Calculated properties

Formula & Symmetry & Functional & Remark & Energy of mixing from Co and Ru in the Fm-3m structure [meV/atom] \\
\hline
cubic Ru$_{3}$Co & Pm-3m, cubic & AM05 & doubtful: it includes the strain energy of another functional's geometry & 40.63 \\